{"compound": "O4SnTi", "space_group": "Cmmm, no. 65", "system": "119Sn Mössbauer spectrum", "method": "r2SCAN", "Sn isomer shift relative to CaSnO3 or SnO2 [mm/s]": 0.08, "QS(Sn) [mm/s]": 0.46, "V_zz at the Sn nucleus [×10²¹ V/m²]": -5.36, "quadrupole asymmetry parameter for tin": 0.45}